AlIn2GaAs4 (aluminum indium gallium arsenide) in P-42m, Si dopant on an In site, 1 in every 8 substituted; r²SCAN; lattice constant a: 5.861 Å; lattice constant c: 5.873 Å; mean distance from the doped site to its 4 nearest neighbours: 2.409 Å; change in volume per atom: -1.108 %
Ge4NF4Cl in Cm, 2D form, 2L; LDA (remark: doubtful); ionization energy: 4.21 eV